First-principles data

Compound	System	Functional	Remark	Result
gaseous PH2(SMe)	-	PBE0-D3(BJ)	-	P-H distance (centre to ligand) 1.423 Å; P-S distance (centre to ligand) 2.095 Å; intrinsic atomic orbital charge on the central P 0.14 e; Bader charge on the central P 1.38 e
gaseous PH2(OEt)	name: ethoxyphosphine	ωB97X-D3(BJ)	-	P-H distance (center to ligand) 1.428 Å; P-O distance 1.635 Å; H-P-H angle 92 degrees; H-P-O angle 100 degrees
gaseous PH2(OiPr)	-	PBE0-D3(BJ)	-	P-H distance (centre to ligand) 1.432 Å; P-O distance (centre to ligand) 1.631 Å; intrinsic atomic orbital charge on the central P 0.49 e; Bader charge on the central P 1.82 e
gaseous PH2(SiMe3)	name: (trimethylsilyl)phosphine	ωB97X-D3(BJ)	-	P-H distance (center to ligand) 1.420 Å; P-Si distance 2.253 Å; H-P-H angle 94 degrees; H-P-Si angle 95 degrees
gaseous PH2(vinyl)	-	PBE0-D3(BJ)	-	P-H distance (centre to ligand) 1.422 Å; P-C distance (centre to ligand) 1.823 Å; intrinsic atomic orbital charge on the central P 0.18 e; Bader charge on the central P 1.55 e
gaseous PH2(NiPr2)	-	PBE0-D3(BJ)	-	P-H distance (centre to ligand) 1.427 Å; P-N distance (centre to ligand) 1.684 Å; intrinsic atomic orbital charge on the central P 0.35 e; Bader charge on the central P 1.77 e
gaseous PHMe2⁺	doublet, cation of: dimethylphosphine	ωB97X-D3(BJ)	-	P-H distance (center to ligand) 1.403 Å; P-C distance (center to ligand) 1.788 Å; C-P-C angle 116 degrees; C-P-H angle 111 degrees
gaseous PH2(SMe)⁻	doublet, anion of: (methanethiolato)phosphine	ωB97X-D3(BJ)	the ion is at best metastable	P-H distance (center to ligand) 1.418 Å; P-S distance 2.765 Å; H-P-H angle 93 degrees; smallest H-P-S angle 85 degrees; largest H-P-S angle 89 degrees
gaseous PH2I⁻	doublet, anion of: iodophosphine	ωB97X-D3(BJ)	-	P-H distance (center to ligand) 1.418 Å; P-I distance 3.149 Å; H-P-H angle 93 degrees; H-P-I angle 85 degrees
gaseous PHCl	name: chlorohydridophosphorus	ωB97X-D3(BJ)	-	P-H distance 1.421 Å; P-Cl distance 2.036 Å; Cl-P-H angle 95 degrees
gaseous PH2(nPr)	-	PBE0-D3(BJ)	-	P-H distance (centre to ligand) 1.422 Å; P-C distance (centre to ligand) 1.851 Å; intrinsic atomic orbital charge on the central P 0.17 e; Bader charge on the central P 1.48 e
gaseous PH2Br⁺	doublet, cation of: bromophosphine	ωB97X-D3(BJ)	-	P-H distance (center to ligand) 1.405 Å; P-Br distance 2.086 Å; Br-P-H angle 111 degrees; H-P-H angle 110 degrees